Calculated properties

gallium(III) nitride, gallium-on-nitrogen antisite defect (Ga_N), charge +1, spin 3/2, about C3v symmetry; PBEsol on HSE06 geometries; total spin-up minus spin-down population of the Ga atoms 1.91 electrons; total spin-up minus spin-down population of the N atoms 1.09 electrons
InGaZnO4 (P2/m), P on O's site, Ga and Zn ordered in rows, charge 0, spin 1/2, on the O site with 2 Ga and 2 Zn at a mean 2.03 Å, about Cs symmetry; PBEsol on HSE06 geometries (remark: this charge is never the stable one); total spin-up minus spin-down population of the Ga atoms 0.01 electrons; total spin-up minus spin-down population of the In atoms 0.01 electrons; total spin-up minus spin-down population of the O atoms 0.37 electrons; total spin-up minus spin-down population of the P atoms 0.49 electrons; total spin-up minus spin-down population of the Zn atoms 0.12 electrons